compound  symmetry  theory  ΔE(VB1–VB2) [eV]
monoclinic RhAsP  P21/c, monoclinic  DFT-r2SCAN  0.00
cubic double perovskite Ba2CaMoO6  -  DFT-r2SCAN  0.00
monoclinic BaAlBO4  Cm, monoclinic  DFT-r2SCAN  0.05
Ag2CdSnSe3S  Cm  r2SCAN+rVV10  0.00
pseudobrookite Sc2TiO5  -  DFT-r2SCAN  0.30
K2Ca2BiSb  P4mm  r2SCAN+rVV10  0.00
triclinic ZnAuF5  P-1, triclinic  DFT-r2SCAN  0.47
Ag2SnSiS4  Pmn21  DFT-r2SCAN  0.00
tetragonal Cu2GaBS4  I-4, tetragonal  DFT-r2SCAN  0.10
hexagonal LaZn3N3  P63/mmc, hexagonal  DFT-r2SCAN  0.00
trigonal In3OCl7  P3m1, trigonal  r2SCAN+rVV10  0.00
monoclinic Na3BP2  P21/c, monoclinic  DFT-r2SCAN  0.06
Ba2AgCuTe2F2  P-4m2  DFT-r2SCAN  0.00
monoclinic CsRbCN2  Cm, monoclinic  DFT-r2SCAN  0.10
Sr2Zn2Sb2O  P63/mmc  DFT-r2SCAN  0.00
tetragonal Ba3O(CO4)  I4/mcm, tetragonal  DFT-r2SCAN  0.00